Compound  Method  Remark  Result
Cr3Si/Si(001) interface, with segregated B  r2SCAN with HSE06 band edges  this method failed its lab check  electron barrier 0.50 eV; hole barrier 0.62 eV
La(111)/rock salt-structured KCl(001)  r2SCAN+rVV10 with HSE06 band edges  -  electron barrier 1.38 eV
cubic CdS(110) with a cubic TmAu(110) overlayer  r2SCAN+rVV10 with HSE06 band edges  this method failed a lab check: a barrier's change between two metals on one substrate; 4f levels left out  electron barrier -0.07 eV; hole barrier 2.18 eV
CuZn(110)/Si3N4(0001) (β-silicon nitride type)  r2SCAN+rVV10 with HSE06 band edges  -  electron barrier 3.71 eV
ScNiSi on 4H-SiC(000-1)  r2SCAN with HSE06 band edges  this method failed its lab check  electron barrier 1.37 eV; hole barrier 1.77 eV
Ag(001)/orthorhombic perovskite-structured LaGaO3(120)  r2SCAN+rVV10 with HSE06 band edges  -  electron barrier 2.33 eV
AuCu/InGaAs2(001) interface  r2SCAN with HSE06 band edges  this method failed its lab check  electron barrier 0.04 eV; hole barrier 0.48 eV
VRh3/4H-SiC(0001) interface  r2SCAN with HSE06 band edges  this method failed its lab check  electron barrier 1.27 eV; hole barrier 1.86 eV
Ca5Si3 on Si(001), with segregated Se  r2SCAN with HSE06 band edges  this method failed its lab check  electron barrier 0.56 eV; hole barrier 0.56 eV
hexagonal BN(0001) with a hexagonal C(0001) overlayer  r2SCAN+rVV10 with HSE06 band edges  this method failed a lab check: a barrier's change between two metals on one substrate  electron barrier 3.48 eV; hole barrier 2.03 eV
TiB/CdTe(001) interface  r2SCAN with HSE06 band edges  this method failed its lab check  electron barrier 0.42 eV; hole barrier 0.82 eV
Au(111)/olivine-structured Mg2SiO4(100)  r2SCAN+rVV10 with HSE06 band edges  -  electron barrier 4.42 eV
Dy on AlGaAs2(001)  r2SCAN with HSE06 band edges  this method failed a lab check: a barrier's change between two contacts on one III–V crystal; this method failed a lab check: a barrier's change between two nitrides or other such compounds on Si or Ge; 4f levels left out  electron barrier 0.48 eV; hole barrier 1.25 eV
zircon-type TbPO4(100) with a hexagonal TaB2(10-11) overlayer  r2SCAN+rVV10 with HSE06 band edges  this method failed a lab check: a barrier's change between two metals on one substrate; 4f levels left out  electron barrier 3.43 eV; hole barrier 4.48 eV
Ga/AlGaSb2(110) interface  r2SCAN with HSE06 band edges  this method failed a lab check: a barrier's change between two contacts on one III–V crystal; this method failed a lab check: a barrier's change between two nitrides or other such compounds on Si or Ge  electron barrier 0.60 eV; hole barrier 0.25 eV
LaZn/GaN(0001) interface  r2SCAN with HSE06 band edges  this method failed its lab check  electron barrier 0.87 eV; hole barrier 2.28 eV
Cmcm YGe(001) on I4mm BaSrTi2O6(100) [perovskite (110)]  r2SCAN+rVV10 with HSE06 band edges  this method failed a lab check: a barrier's change between two metals on one substrate  electron barrier 0.06 eV; hole barrier 3.24 eV
cubic AlP(110) with a L21 Co2MnAl(110) overlayer  r2SCAN+rVV10 with HSE06 band edges  this method failed a lab check: a barrier's change between two metals on one substrate  electron barrier 0.65 eV; hole barrier 1.62 eV
1L-WS2 covered by amorphous Zr0.9La0.1O1.42N0.35  r2SCAN with hybrid band edges  a learned potential made the glass; this method failed its lab check  electron barrier 1.649 eV; hole barrier 0.398 eV
TiTe/GaN(10-10) interface  r2SCAN with HSE06 band edges  this method failed its lab check  electron barrier 0.30 eV; hole barrier 2.85 eV
trigonal Nd2O2Se(0001) with a fcc Cu(111) overlayer  r2SCAN+rVV10 with HSE06 band edges  this method failed a lab check: a barrier's change between two metals on one substrate; 4f levels left out  electron barrier 1.39 eV; hole barrier 1.59 eV
LaSi2/InP(001) interface  r2SCAN with HSE06 band edges  this method failed a lab check: a barrier's change between two contacts on one III–V crystal; this method failed a lab check: a barrier's change between two nitrides or other such compounds on Si or Ge  electron barrier 0.32 eV; hole barrier 1.02 eV
Ir/Cd2SeTe(110) interface  r2SCAN with HSE06 band edges  this method failed a lab check: a barrier's change between two contacts on one III–V crystal; this method failed a lab check: a barrier's change between two nitrides or other such compounds on Si or Ge  electron barrier -0.31 eV; hole barrier 1.41 eV
Fm-3m CoSi2(110) on F-43m AlP(110)  r2SCAN+rVV10 with HSE06 band edges  this method failed a lab check: a barrier's change between two metals on one substrate  electron barrier 0.60 eV; hole barrier 1.67 eV